Computed values

Crystal  Space group  System  Functional  Result
N  Immm, #71  pressure: 4.5 GPa  rev-vdW-DF2  median energy of the optical transitions 10.02 eV
PbSnSr8O12  R-3, #148  uniaxially strained by +1% along [11-20]  DFT (PBEsol)  median energy of the optical transitions 7.880 eV; energy relative to the unstrained cell 0.432 meV/atom; uniaxial stress, positive in tension 0.988 GPa
TlCsSe  P4/nmm, #129  -  SCAN  median energy of the optical transitions 3.938 eV
ordered Ba0.5Sr0.5O2  C2/m, #12  pressure: 16 GPa  r2SCAN meta-GGA  median energy of the optical transitions 11.13 eV